Calculated properties

* TiSi2 [No. 70], (113)-oriented surface, outer planes as cut: Ti/Si/Si/Si at depths of 0.0/0.2/0.8/1.0 Å, axes: 4.8 × 8.3 × 8.5 Å: RPBE//rev-vdW-DF2 (remark: not checked against measurements) electron work function 3.56 eV; vs experiment: TiSi2 (Fddd): work function 3.95 eV
* ZrSi2 [No. 63], (111)-oriented surface, outer planes as cut: Si/Si2/Si/Zr at depths of 0.0/0.8/1.6/1.7 Å, axes: 3.7 × 14.8 × 3.7 Å: r²SCAN+rVV10//rev-vdW-DF2 (remark: not checked against measurements) electron work function 4.90 eV; vs experiment: ZrSi2 (Cmcm): work function 3.95 eV